DFT results

DFT (PBEsol) run on ZnCdV2O7 [No. 5] finished: mean atomic volume = 12.9 A^3/atom
DFT (PBEsol) run on CoNi2S4 [I41/amd], neutral Co interstitial, 28-atom cell finished: average DOS within approximately ±0.4 eV of the Fermi level = 0.520 states/eV per atom
PET-OMat-S+D3(BJ) (machine-learned potential) run on Hg4Te3S [No. 215] finished: highest phonon frequency at q = 0 for the cell used in the calculation = 214.1 cm^-1, enthalpy of mixing ΔH_mix from the F-43m end members HgTe and HgS = 13.59 meV/atom
DFT (PBEsol) run on quartz-type GeO2, neutral interstitial F (F_i), 27 atoms per supercell finished: net μ_spin per cell = 1 Bohr magnetons, largest single-site spin moment (m_max) = 0.365 Bohr magnetons